vdW-DF3-opt2 predicts that HZO in P-4m2 (at 2.5 GPa) has a theoretical minimum direct band gap of 4.346 eV.

HSE gives SrInP in P3m1 a theoretical minimum direct band gap of 0.932 eV.

rVV10 predicts that InAl3P2Sb2 in Cm (+0.75% shear strain between [010] and [001]) has a theoretical minimum direct band gap of 0.643 eV.

GW (G0W0@HSE06) gives MgZn2S2Se in P3m1 a theoretical minimum direct band gap of 3.461 eV.